DFT results

Calculations on an O atom (neighbours Zn at 1.99 Å (which has 4 O), Zn at 2.04 Å (4 O), Zn at 2.08 Å (5 O), In at 2.20 Å (6 O); 2.51 Å from the defect) at interstitial H (charge -1; as H on metal; nearest metals Zn at 1.6 Å, Zn at 1.9 Å, In at 2.5 Å, Zn at 2.7 Å and In at 2.8 Å) in melt-quenched amorphous InGaZnO4 (quench rate 3 K/ps) with HSE06 on r2SCAN geometries (remark: such values missed their lab check; a learned potential made the glass; usually not the lowest form at this charge; includes a lasting rearrangement of the glass) yield a C_Q(¹⁷O) of 2.48 MHz and an asymmetry ηQ of the quadrupole coupling tensor of 0.87.